Simulation summary

Within DFT (r2SCAN), SnGeS3Se (Ima2) (remark: doubtful) is found to have a hole eff. mass (directional harmonic avg.) of 0.684 m_0.
Within DFT (PBE), LaYAl2O6 (I-42m) (-4.5% uniaxial strain along [001]) (remark: doubtful) is found to have a hole eff. mass (directional harmonic avg.) of 1.923 m_0.
Within DFT (PBEsol), Li2VNbO6 (P4/m) is found to have a hole eff. mass (directional harmonic avg.) of 1.792 m_0, a Voigt–Reuss–Hill shear modulus of 106.8 GPa, a polycrystalline Young's modulus (Hill) of 261.9 GPa, a C11 of 259.9 GPa and a C12 of 107.6 GPa.
PbHgS2 (R3m) was studied in r2SCAN+D3(BJ), where its hole eff. mass (directional harmonic avg.) equals 0.481 m_0.
ordered Zn<sub>2</sub>Ge<sub>0.5</sub>Si<sub>0.5</sub>O<sub>4</sub> (No. 82) (shear strain of +3.6% between the [001] and [100] directions) was studied in DFT (PBEsol) (remark: doubtful), where its hole eff. mass (directional harmonic avg.) equals 2.563 m_0.
PbSnSSe (No. 6) (uniaxially strained by -2.25% along [010]) was studied in DFT (LDA) (remark: doubtful: the gap is so narrow that the bands may be inverted), where its hole eff. mass (directional harmonic avg.) equals 0.341 m_0.
K<sub>3</sub>MoBr<sub>6</sub> (potassium molybdenum bromide) (No. 225) was studied in DFT (r2SCAN), where its hole eff. mass (directional harmonic avg.) equals 2.391 m_0 and its largest local magnetic moment (spin contribution) equals 2.182 μ_B.
GeBi<sub>3</sub>SbTe<sub>7</sub> (No. 156) was studied in DFT (PBE), where its hole eff. mass (directional harmonic avg.) equals 0.080 m_0.
Within DFT (PBEsol), Ba4HfZrTi2O12 (I4/mmm) (+1% biaxial strain in the (001) plane, other dimensions held) (remark: doubtful) is found to have a hole eff. mass (directional harmonic avg.) of 1.207 m_0.
B3 beryllium monosulfide (-3% axial strain along [001] at fixed cross-section) was studied in PBEsol+D3(BJ)-ATM, where its hole eff. mass (directional harmonic avg.) equals 0.432 m_0, its ΔE vs. the undeformed cell equals 6.562 meV atom⁻¹ and its axial stress under uniaxial loading (tensile positive) equals -5.119 GPa.
monoclinic silver orthovanadate (biaxially strained by -2.25% in the (001) plane) was studied in DFT (r2SCAN), where its hole eff. mass (directional harmonic avg.) equals 1.228 m_0, its ΔE vs. the undeformed cell equals 2.732 meV atom⁻¹ and its average of the two in-plane principal stresses (tension taken as positive) equals -1.367 GPa.
Within GLLB-SC, GeSiN2O (Cc) (+2% uniaxial strain along [010]) (remark: doubtful) is found to have a hole eff. mass (directional harmonic avg.) of 5.158 m_0.
Within r2SCAN+D3(BJ)-ATM, Ba<sub>3</sub>ZrTi<sub>2</sub>O<sub>9</sub> (barium zirconium titanium oxide) (No. 38) (biaxially strained by -1% in the (001) plane) (remark: doubtful: the result may have an error that comes from the set-up or the analysis) is found to have a hole eff. mass (directional harmonic avg.) of 1.362 m_0.
Within revPBE, La2YScO6 (Amm2) (remark: doubtful) is found to have a hole eff. mass (directional harmonic avg.) of 1.305 m_0.
Within revPBE, Y6ScAlN8 (C2/m) (remark: doubtful: the gap is so narrow that the bands may be inverted) is found to have a hole eff. mass (directional harmonic avg.) of 0.397 m_0.
Within rev-vdW-DF2, Ag<sub>2</sub>Nb<sub>4</sub>O<sub>11</sub> (silver niobium oxide) (No. 12) (remark: doubtful) is found to have a hole eff. mass (directional harmonic avg.) of 2.919 m_0.
A free-standing 2D crystal of MoSeTe (biaxially strained in plane by +1.2%) was studied in DFT (r2SCAN), where its hole eff. mass (directional harmonic avg.) equals 0.584 m_0, its ΔE vs. the undeformed cell equals 3.388 meV atom⁻¹ and its mean in-plane 2D stress (positive = tensile) equals 1.410 N/m.
GaAl<sub>5</sub>As<sub>6</sub> (gallium aluminum arsenide) (No. 25) was studied in DFT (PBEsol), where its hole eff. mass (directional harmonic avg.) equals 0.207 m_0.
BeBrCl (Ima2) (+2% uniaxial strain along [001], other dimensions held) was studied in PBE+D3(BJ) (remark: doubtful), where its hole eff. mass (directional harmonic avg.) equals 3.235 m_0.
Within DFT (PBE), Hf2ZrGeO8 (Amm2) (remark: doubtful) is found to have a hole eff. mass (directional harmonic avg.) of 1.636 m_0.
Within DFT (PBEsol), Mg2Sc2AlGaO8 (Pm) (remark: doubtful) is found to have a hole eff. mass (directional harmonic avg.) of 2.215 m_0.
Within DFT (PBEsol), rutile hafnium dioxide (uniaxially strained by +2% along [110]) is found to have a hole eff. mass (directional harmonic avg.) of 2.041 m_0, a ΔE vs. the undeformed cell of 5.828 meV atom⁻¹ and an axial stress under uniaxial loading (tensile positive) of 7.784 GPa.
ZrHf<sub>2</sub>SSe<sub>5</sub> (No. 156) was studied in PBE+D3(BJ) (remark: doubtful: the gap is so narrow that the bands may be inverted), where its hole eff. mass (directional harmonic avg.) equals 0.251 m_0.
K3Li3PAs (R3m) was studied in DFT (r2SCAN) (remark: doubtful), where its hole eff. mass (directional harmonic avg.) equals 1.879 m_0.
lithium metaniobate (No. 12) was studied in LAK, where its hole eff. mass (directional harmonic avg.) equals 1.516 m_0.
rhombohedral BiAl₃O₆ (R3) was studied in DFT (r2SCAN), where its hole eff. mass (directional harmonic avg.) equals 1.780 m_0, its Voigt–Reuss–Hill shear modulus equals 100.7 GPa, its polycrystalline Young's modulus (Hill) equals 257.9 GPa, its C11 equals 377.7 GPa and its C12 equals 152.3 GPa.
SnGaAlCd<sub>3</sub>O<sub>8</sub> (No. 8) (biaxially strained by -2% in the (010) plane) was studied in DFT (PBE) (remark: doubtful), where its hole eff. mass (directional harmonic avg.) equals 2.799 m_0.
Within DFT (PBEsol), Pb2ZrTiO6 (Amm2) is found to have a hole eff. mass (directional harmonic avg.) of 0.549 m_0.
ordered Ba<sub>0.5</sub>Sr<sub>0.5</sub>TiO<sub>3</sub> (No. 225) was studied in BLYP, where its hole eff. mass (directional harmonic avg.) equals 1.147 m_0.
Within DFT (PBEsol), ordered PbS<sub>0.5</sub>Se<sub>0.5</sub> (No. 227) is found to have a hole eff. mass (directional harmonic avg.) of 0.130 m_0.
Within RPBE, stishovite (silicon(IV) oxide) (No. 136) is found to have a hole eff. mass (directional harmonic avg.) of 1.323 m_0.
Within DFT (r2SCAN), Ba<sub>2</sub>BiTaO<sub>6</sub> (barium bismuth tantalum oxide) (No. 148) (remark: doubtful) is found to have a hole eff. mass (directional harmonic avg.) of 0.407 m_0.